DFT results

At the HSE06 level, K2IBr3 (C2/m) (remark: doubtful) shows an orientationally averaged effective hole mass (harmonic average) of 2.498 m₀.

At the HSEsol level, Al5Ga3P4As4 (Cm) shows an orientationally averaged effective hole mass (harmonic average) of 0.245 m₀.

According to r2SCAN+rVV10, BiY₂SbO₈ (Cmmm) has an orientationally averaged effective hole mass (harmonic average) of 2.011 m₀.

According to r2SCAN, NbTa₃O₁₀ (Pm) (remark: doubtful) has an orientationally averaged effective hole mass (harmonic average) of 4.668 m₀.

At the rMS-RPBEl level, GaHg₂CsTe₄ (I222) shows an orientationally averaged effective hole mass (harmonic average) of 1.066 m₀.

According to rVV10, a 2D form of Li₂TeI₆ (R3̄) (2 layers) has an orientationally averaged effective hole mass (harmonic average) of 0.644 m₀.

According to rVV10, a 2D form of Zr₂Hf₃S₄Se₆ (Cm) (2 layers) has an orientationally averaged effective hole mass (harmonic average) of 0.207 m₀.

At the r2SCAN+D3(BJ) level, CdSbI (P2₁/m) shows an orientationally averaged effective hole mass (harmonic average) of 0.228 m₀.

According to mBEEF, Li3NbO4 (Pmn21) (remark: doubtful) has an orientationally averaged effective hole mass (harmonic average) of 3.390 m₀.

At the PBEsol+D3(BJ) level, Al₄CdP₄S (Cm) shows an orientationally averaged effective hole mass (harmonic average) of 0.385 m₀.

According to HSE06, AuKC₂ (P4₂/mmc) (remark: doubtful) has an orientationally averaged effective hole mass (harmonic average) of 0.756 m₀.

According to r2SCAN+rVV10, Al5P3Sb2 (Imm2) has an orientationally averaged effective hole mass (harmonic average) of 0.327 m₀.

According to r2SCAN, GaAlMgTe₄ (C2) has an orientationally averaged effective hole mass (harmonic average) of 0.552 m₀ and a formation energy referenced to the I4̄ phases of MgGa₂Te₄ and MgAl₂Te₄ of 1.541 meV/atom.

According to PBEsol, TiMg₂GeN₄ (Pmn2₁) has an orientationally averaged effective hole mass (harmonic average) of 1.453 m₀.

According to rev-vdW-DF2, PtNa₂S₂ (Immm) has an orientationally averaged effective hole mass (harmonic average) of 1.130 m₀.

At the r2SCAN+rVV10 level, CoTeBr (C2/m) (remark: doubtful) shows an orientationally averaged effective hole mass (harmonic average) of 1.571 m₀.